We ran BEEF-vdW on Al₇Ni₂Nb₂Ta (Cm) (-1.5% uniaxial strain along [010]) and found that its atomic volume is 15.2 Å³ per atom.
When MoTi₃Si₄ (Pm) is calculated with OFR2 (remark: doubtful: it includes the strain energy of another functional's geometry), the enthalpy of formation is -0.62 eV per atom.
We ran PBEsol on 6H-SiC (started as P63mc (form 2)) and found that its energy relative to the R3m phase is -0.81 meV/atom.
We ran PBEsol on MgMnO2 (P21/m) (+1.5% shear strain between [100] and [010]) (remark: doubtful) and found that its electron band mass is 1.81 m0.
We ran LDA on CuV2Si2 (P4/mbm) and found that its DOS near EF (about ±0.2 eV) is 1.090 states/eV per atom.
When Cs₂N₃Br (P4/mbm) is calculated with SevenNet-0 (machine-learned potential), the enthalpy of formation is -0.77 eV per atom.
When MnNi6 (C2/m) (on the lattice of MnFe6) is calculated with HSE06, the calculated bandgap energy is 0.00 eV.
We ran r²SCAN on SnCuSb (F4̄3m) and found that its bulk modulus B0 is 71 GPa.
When Ga₃BN₂P₂ (P3m1) (at 3 GPa) is calculated with r²SCAN, the atomic volume is 13.8 Å³ per atom.
When Chevrel-phase Mo₃Te₄ is calculated with PBEsol, the bulk modulus B0 is 43 GPa.
We ran SOGGA11 on Ca2LaYMg4Si4 (C2/m) (remark: doubtful: it includes the strain energy of another functional's geometry) and found that its enthalpy of formation is -0.45 eV per atom.
We ran LDA on ordered TlGaS₁.₅Te₀.₅ (Pm) (remark: doubtful: it relaxed to a cell whose proportions differ from the given one's by over 8%) and found that its atomic volume is 23.6 Å³ per atom.